Simulation summary

1. otherwise H-saturated Ge(110) surface, gain peak (mostly the antisymmetric stretch of H bonded to B and Ge) in the infrared difference spectrum (after less before, reacting groups only, field normal to the surface, 20 cm-1 line width) of the step B2H6(g) → BH3* + BH3(g) (at two bonded surface atoms (bare Ge and bare Ge)), 1.4 nm² supercell: r2SCAN+rVV10 (remark: the product may have lower forms) harmonic vibrational wavenumber ν̃ 1393 cm^-1